Q: What does r2SCAN+rVV10 give for CaO(100) (Fm-3m) with a Ta2C(01-11) (P-3m1) overlayer, coincidence cell 2 (remark: this method failed a lab check: work of separation)?
A: The ideal work of separation (W_sep) is 0.981 J m-2.

Q: What does r2SCAN+rVV10 give for SnO2(100) (P4_2/mnm) with an OsSi(100) (P2_13) overlayer?
A: The ideal work of separation (W_sep) is 2.18 J m-2, the shortest nearest-neighbour distance across the interface is 1.63 Å and the potential step due to the interface dipole is -1.29 eV.

Task: estimate the r2SCAN+rVV10 result for Hf(0001) on LaScO3(001) (orthorhombic perovskite structure) (remark: this method failed a lab check: a work of adhesion's change between two substrates).
Answer: separation work 2.30 J m-2, W_ad (capped at 2γ_metal) 2.30 J m-2 and contact angle 86.5 degrees

Task: estimate the r2SCAN+rVV10 result for PaN(100) (Fm-3m) with a TiC(100) (Fm-3m) overlayer.
Answer: ideal work of separation (W_sep) 2.34 J m-2, shortest nearest-neighbour distance across the interface 2.42 Å and work function difference (TiC minus PaN) 1.95 eV

Q: What does r2SCAN+rVV10 give for BaNbO3(100) (Pm-3m) with a V(100) (Im-3m) overlayer?
A: The ideal work of separation (W_sep) is 4.50 J m-2, the shortest nearest-neighbour distance across the interface is 1.96 Å and the work function difference (V minus BaNbO3) is 1.61 eV.

Q: What does r2SCAN+rVV10 give for SnF4(001) (I4/mmm) with a Ru(10-10) (P6_3/mmc) overlayer (remark: this method failed a lab check: work of separation)?
A: The ideal work of separation (W_sep) is 0.781 J m-2.

Task: estimate the r2SCAN+rVV10 result for AuZn(100) (Pm-3m) with a TiN(100) (Fm-3m) overlayer, coincidence cell 4.
Answer: ideal work of separation (W_sep) 1.48 J m-2, shortest nearest-neighbour distance across the interface 2.49 Å and work function difference (TiN minus AuZn) -2.22 eV

Q: What does r2SCAN+rVV10 give for Mo(111) (Im-3m) with an Au(111) (Fm-3m) overlayer?
A: The ideal work of separation (W_sep) is 3.43 J m-2, the shortest nearest-neighbour distance across the interface is 2.72 Å and the work function difference (Au minus Mo) is 1.26 eV.

Task: estimate the r2SCAN+rVV10 result for P42/mnm MgF2(110) on Pn-3m SiC2N4(110).
Answer: ideal work of separation (W_sep) 0.139 J m-2, shortest nearest-neighbour distance across the interface 2.19 Å and potential step due to the interface dipole 2.38 eV

Q: What does r2SCAN+rVV10 give for In4Sn3O12(001) (P-1) with an Ag(110) (Fm-3m) overlayer (remark: this method failed a lab check: work of separation)?
A: The ideal work of separation (W_sep) is 1.23 J m-2.

Task: estimate the r2SCAN+rVV10 result for P-4m2 InGaP2(100) [zincblende (110)] on P4/nmm BaZrN2(001).
Answer: ideal work of separation (W_sep) 0.615 J m-2, shortest nearest-neighbour distance across the interface 2.22 Å and potential step due to the interface dipole 2.09 eV

Q: What does r2SCAN+rVV10 give for P-3m1 TiSe2(0001) on Pmmn Ag3Sn(100)?
A: The ideal work of separation (W_sep) is 0.714 J m-2, the shortest nearest-neighbour distance across the interface is 2.81 Å and the work function difference (TiSe2 minus Ag3Sn) is 0.894 eV.

Q: What does r2SCAN+rVV10 give for SrO2(001) (I4/mmm) with a CaZn2As2(0001) (P-3m1) overlayer?
A: The ideal work of separation (W_sep) is 0.616 J m-2, the shortest nearest-neighbour distance across the interface is 2.16 Å and the potential step due to the interface dipole is 1.06 eV.

Q: What does r2SCAN+rVV10 give for C2/m TaAs2(20-1) on P4/nmm LiOH(001) (remark: this method failed a lab check: work of separation)?
A: The ideal work of separation (W_sep) is 0.388 J m-2.

Q: What does r2SCAN+rVV10 give for P3121 AlPO4(10-10) on Pmc21 AlGaN2(100) [wurtzite (11-20)]?
A: The ideal work of separation (W_sep) is 1.10 J m-2, the shortest nearest-neighbour distance across the interface is 1.85 Å and the potential step due to the interface dipole is 2.10 eV.

Task: estimate the r2SCAN+rVV10 result for WS2(0001) (P6_3/mmc) with a MgI2(0001) (P-3m1) overlayer, coincidence cell 2.
Answer: ideal work of separation (W_sep) 0.229 J m-2, shortest nearest-neighbour distance across the interface 3.64 Å and potential step due to the interface dipole -0.0992 eV